{"formula": "Cu2Ba2SbAs", "sg": "P-6m2, #187", "xc": "r2SCAN+rVV10", "distance between the nearest copper and arsenic atoms [Å]": 2.57, "distance between the nearest copper and antimony atoms [Å]": 2.57, "distance between the nearest barium and copper atoms [Å]": 3.41}
{"formula": "Zn2Au7", "sg": "P-3m1, #164", "xc": "r2SCAN", "color coordinate L*": 89, "a* value": 3, "b* value": 21, "C*_ab": 21}